Within hybrid DFT (HSE06), FeMnSi2(100) surface in P21, #4 (13.3 Å thick film) is found to have a magnetization M of 1.1 μB per atom.